{"compound": "Sn4SiGe5", "space_group": "Imm2", "system": "+3% uniaxial strain along [010], other dimensions held", "method": "GFN1-xTB (tight binding)", "E(ε) − E(0) [meV/atom]": 7.012, "uniaxial stress (+ tensile, − compressive) [GPa]": 2.658}
{"compound": "ordered Sc0.5Ga0.5N", "space_group": "#156", "system": "+2% equibiaxial strain in (11-20)", "method": "PBE", "E(ε) − E(0) [meV/atom]": 7.688, "⟨σ∥⟩ (tension positive) [GPa]": 4.805}
{"compound": "Na2O", "space_group": "#225", "system": "strained +4.5% in shear between [001] and [110]", "method": "MACE-MPA-0 (machine-learned potential)", "E(ε) − E(0) [meV/atom]": 1.861, "shear stress τ [GPa]": 0.910}
{"compound": "B8CrW", "space_group": "#12", "system": "-4.5% equibiaxial strain in (100)", "method": "PET-OMat-S (machine-learned potential)", "E(ε) − E(0) [meV/atom]": 71.49, "⟨σ∥⟩ (tension positive) [GPa]": -34.63}
{"compound": "rutile-type O2Si", "system": "ε_[110] = -1.2%, uniaxial", "method": "PBEsol", "E(ε) − E(0) [meV/atom]": 2.040, "uniaxial stress (+ tensile, − compressive) [GPa]": -7.090}
{"compound": "GaSc5N6", "space_group": "P-6m2", "system": "+3% uniaxial strain along [0001]", "method": "PET-OMat-S (machine-learned potential)", "E(ε) − E(0) [meV/atom]": 8.025, "uniaxial stress (+ tensile, − compressive) [GPa]": 6.188}
{"compound": "Cd3Hg2Te5", "space_group": "R3m", "system": "+2% biaxial strain in the (100) plane", "method": "PBE", "E(ε) − E(0) [meV/atom]": 4.628, "⟨σ∥⟩ (tension positive) [GPa]": 1.120}
{"compound": "ordered Hf0.5Ti0.5S2", "space_group": "#119", "system": "+1.5% equibiaxial strain in (100)", "method": "LAK", "E(ε) − E(0) [meV/atom]": 2.992, "⟨σ∥⟩ (tension positive) [GPa]": 1.472}